DFT results

| compound | symmetry | functional | remark | formation enthalpy [eV atom⁻¹] |
|---|---|---|---|---|
| HfZr₂SnO₈ | Amm2, #38 | LAK | doubtful: it includes the strain energy of another functional's geometry | -3.3 |
| Tl2InSbS4 | P-42c | PET-OMAD-S (machine-learned potential) | - | -0.2 |